CCSD(T)//ωB97X-D3(BJ) predicts that the gas-phase reaction between SiH3I and atomic H yielding SiH3 and HI by abstraction has a reaction enthalpy at 298 K of 10.6 kJ/mol.

PW6B95-D3(BJ)//ωB97X-D3(BJ) gives the gas-phase abstraction Pt(MeCp)(CH3)3 + CH3 → Pt(cyclo[C(CH2)CHCHCHCH])(CH3)3 + CH4 (remark: the same calculation in ωB97M-V missed its lab check on transition metals' reaction enthalpies) a reaction enthalpy at 298 K of -62.1 kJ/mol.

ωB97M(2)//PBE0-D3(BJ) predicts that the gas-phase reaction AlCpCl2 → AlCpCl + Cl (remark: not checked against measurements) has a reaction enthalpy at 298 K of 471.5 kJ/mol.

RPBE//PBE0-D3(BJ) gives the gas-phase reaction SiI2(CH3)2 → SiI(CH3)2 + I a reaction enthalpy at 298 K of 272.4 kJ/mol.

r2SCAN-D4//PBE0-D3(BJ) gives the gas-phase reaction Al(CH3O)Cl2 → Al(CH3O)Cl + Cl (remark: not checked against measurements) a reaction enthalpy at 298 K of 480.4 kJ/mol.

ωB97M(2)//PBE0-D3(BJ) predicts that the gas-phase reaction Co(MeCp)(CO)2 + NH3 → Co(NH2)(CO)2 + MeCpH (remark: not checked against measurements; far from the other functionals; a ground state's spin is unsure) has a reaction enthalpy at 298 K of 369.5 kJ/mol.

CCSD(T)//PBE0-D3(BJ) gives the gas-phase reaction Rh(CH2CHCH2)3 → Rh(CH2CHCH2)2 + CH2CHCH2 (remark: not checked against measurements; the program warned about an electronic state) a reaction enthalpy at 298 K of 244.6 kJ/mol.

PBE0-D3(BJ) predicts that the gas-phase reaction CH3CHCCCH2 → CH2CCCCH2 + H2 (remark: not checked against measurements) has a reaction enthalpy at 298 K of 166.9 kJ/mol and a reaction entropy at 298 K and 1 bar of 106 J/(mol K).

PBE0-D3(BJ) gives the gas-phase reaction In(NHMe)3 → InH(NHMe)2 + HN=CH2 (remark: not checked against measurements) a reaction enthalpy at 298 K of 103.4 kJ/mol and a reaction entropy at 298 K and 1 bar of 166 J/(mol K).

r2SCAN-D4//PBE0-D3(BJ) predicts that the gas-phase reaction ZnH(OtBu) → ZnH(OH) + Me2C=CH2 (remark: not checked against measurements) has a reaction enthalpy at 298 K of 60.1 kJ/mol.

ωB97M(2)//PBE0-D3(BJ) predicts that the gas-phase reaction NbEt5 + NH3 → NbEt4(NH2) + C2H6 (remark: not checked against measurements) has a reaction enthalpy at 298 K of -102.1 kJ/mol.

ωB97M(2)//PBE0-D3(BJ) gives the gas-phase reaction Hf(iBu)4 → HfH(iBu)3 + Me2C=CH2 (remark: not checked against measurements) a reaction enthalpy at 298 K of 119.6 kJ/mol.

CCSD(T)//ωB97X-D3(BJ) predicts that the oxidative addition reaction CoCl2 + H2 → CoH2Cl2 in the gas phase (remark: the same calculation in ωB97M-V missed its lab check on transition metals' reaction enthalpies; a species has a lower, rearranged form; a species is a high-lying doublet, not what would really form) has a reaction enthalpy at 298 K of 152.5 kJ/mol.

optB88-vdW//PBE0-D3(BJ) predicts that the gas-phase reaction TaF3 → TaF2 + F (remark: a ground state's spin is unsure) has a reaction enthalpy at 298 K of 655.6 kJ/mol.

r2SCAN+rVV10//PBE0-D3(BJ) predicts that the gas-phase reaction CH2C(NH2)NH2 → CH2CNH2 + NH2 (remark: not checked against measurements) has a reaction enthalpy at 298 K of 403.1 kJ/mol.

ωB97M-V//ωB97X-D3(BJ) gives the gas-phase abstraction MoH2Cp2 + H → MoHCp2 + H2 (remark: this method missed its lab check on transition metals' reaction enthalpies) a reaction enthalpy at 298 K of -154.5 kJ/mol, a Gibbs energy of reaction at 100 °C and 1 bar of -164.2 kJ/mol, a Gibbs energy of reaction at 200 °C and 1 bar of -166.6 kJ/mol, a Gibbs energy of reaction at 300 °C and 1 bar of -168.9 kJ/mol and a Gibbs energy of reaction at 400 °C and 1 bar of -171.1 kJ/mol.

rev-vdW-DF2//PBE0-D3(BJ) predicts that the gas-phase reaction NbF5 → NbF4 + F (remark: not checked against measurements) has a reaction enthalpy at 298 K of 561.7 kJ/mol.

PBE0-D3(BJ) gives the gas-phase reaction ZrCl3(NEt2) → ZrHCl3 + EtN=CHMe (remark: not checked against measurements) a reaction enthalpy at 298 K of 225.4 kJ/mol and a reaction entropy at 298 K and 1 bar of 177 J/(mol K).

PBE0-D3(BJ)//ωB97X-D3(BJ) gives the reaction of ZnCl2 with CH3OH to form Zn(CH3O)Cl and HCl in the gas phase a reaction enthalpy at 298 K of 96.4 kJ/mol.

r2SCAN-D4//ωB97X-D3(BJ) predicts that the gas-phase ligand exchange Ru(MeCp)2 + AlH3 → RuH(MeCp) + AlH2(MeCp) (remark: not checked against measurements) has a reaction enthalpy at 298 K of 266.1 kJ/mol.

PBE0-D3(BJ) predicts that the gas-phase reaction Zr(NMe2)3(NiPr2) → ZrH(NMe2)3 + iPrN=CMe2 (remark: not checked against measurements) has a reaction enthalpy at 298 K of 174.9 kJ/mol and a reaction entropy at 298 K and 1 bar of 198 J/(mol K).

optB88-vdW//PBE0-D3(BJ) gives the gas-phase reaction SiH3OCH3 → SiHOCH3 + H2 (remark: not checked against measurements) a reaction enthalpy at 298 K of 161.7 kJ/mol.

PBE0-D3(BJ)//ωB97X-D3(BJ) predicts that Ga(CH3)3 + SiH2I2 → Ga(CH3)2I + SiH2ICH3 (gas-phase ligand exchange) (remark: not checked against measurements) has a reaction enthalpy at 298 K of -88.6 kJ/mol.

ωB97M(2)//PBE0-D3(BJ) predicts that the gas-phase reaction As(OMe)3 + NH3 → As(NH2)(OMe)2 + MeOH (remark: not checked against measurements) has a reaction enthalpy at 298 K of 27.5 kJ/mol.